Calculations on HfCl4 adsorbed on diamond(100)-(2×1), with one H on each dimer atom (coverage 0.99 per nm², intact) with RPBE-D3//r²SCAN+rVV10 (remark: not checked against measurements) yield an E<sub>ad</sub> (negative values indicate attraction to the surface) of -0.38 eV. With ωB97M-V//r²SCAN+rVV10, we obtain for CH<sub>4</sub> adsorbed on silicon (100)-(2×1) terminated with one Cl per dimer atom (non-dissociative adsorption, θ = 0.85 nm⁻²) (remark: not checked against measurements) an E<sub>ad</sub> (negative values indicate attraction to the surface) of -0.12 eV. Calculations on SiH<sub>2</sub>Cl<sub>2</sub> adsorbed at the Ni-terminated (100) face of δ-Ni<sub>2</sub>Si, with axes b < a < c with rev-vdW-DF2 (remark: this method missed its lab check) yield an adsorption energy, with more negative values meaning stronger binding of -1.85 eV and a ΔE<sub>form</sub> with HCl, SiH<sub>4</sub> and H<sub>2</sub> gases as the energy reference of -3.44 eV. With rev-vdW-DF2, we obtain for HBr on I/Mo(110) at an I precoverage of 6.2 atoms/nm² (lateral cell area: 1.12 nm²) (remark: this method missed its lab check on clean surfaces) an adsorption energy, with more negative values meaning stronger binding of -0.25 eV and a change in adsorbate binding energy from the clean surface (positive = weakened, negative = strengthened) of 0.27 eV. Calculations on MeSO3H adsorbed on bare TiN(100) (non-dissociative adsorption, θ = 0.86 nm⁻²) with rev-vdW-DF2 (remark: the same calculation in r2SCAN+rVV10 missed its lab check; at best metastable, as a reacted form is lower in r2SCAN+rVV10) yield an E<sub>ad</sub> (negative values indicate attraction to the surface) of -0.81 eV. With r²SCAN+rVV10, we obtain for SiF<sub>2</sub> on a suspended single layer of MoS<sub>2</sub> (non-dissociative adsorption, θ = 0.72 nm⁻²) (remark: not checked against measurements) an E<sub>ad</sub> (negative values indicate attraction to the surface) of -0.36 eV. With RPA@PBEsol//r²SCAN+rVV10, we obtain for SiH<sub>4</sub>(ads) on β-Si<sub>3</sub>N<sub>4</sub>(0001), surface termination 6.0 OH/nm² + 6.0 NH/nm² (non-dissociative adsorption, θ = 0.67 nm⁻²) (remark: not checked against measurements; the surface is metastable, as it has a lower form) an E<sub>ad</sub> (negative values indicate attraction to the surface) of -0.17 eV. With r²SCAN+rVV10, we obtain for Zr(NMe2)4 adsorbed on bare monoclinic ZrO2(-111) (non-dissociative adsorption, θ = 0.75 nm⁻²) (remark: not checked against measurements; at best metastable, as a reacted form is lower in r2SCAN+rVV10) an E<sub>ad</sub> (negative values indicate attraction to the surface) of -3.70 eV.